Simulation summary

Ag2SnGeTe4 (Fmm2) by r2SCAN+rVV10 → shortest Ge–Te bond length 2.59 Å, shortest Ag–Te bond length 2.80 Å, shortest Sn–Te bond length 2.97 Å
Cs2TlAgCl6 (Fm-3m) by r2SCAN+rVV10 → shortest Tl–Cl bond length 2.61 Å, shortest Ag–Cl bond length 2.64 Å, shortest Cs–Cl bond length 3.72 Å
SrCu (Pnma) by r²SCAN → Cu–Cu nearest-neighbor distance 2.48 Å, shortest Sr–Cu bond length 3.13 Å
RuTa2O7F (Cmmm) by r²SCAN → shortest Ru–O bond length 1.90 Å, shortest Ta–O bond length 1.91 Å, shortest Ta–F bond length 2.07 Å
TaVW2 (Fm-3m) by r²SCAN → shortest Ta–W bond length 2.73 Å, shortest V–W bond length 2.73 Å
La6PtBi2 (P-62m) by r2SCAN+rVV10 → shortest La–Pt bond length 3.02 Å, shortest La–Bi bond length 3.43 Å
K3TeCl (P21/m) by r2SCAN+rVV10 → shortest K–Cl bond length 3.04 Å, shortest K–Te bond length 3.40 Å
KHgCl3 (C2/m) by r2SCAN+rVV10 → shortest Hg–Cl bond length 2.43 Å, shortest K–Cl bond length 3.07 Å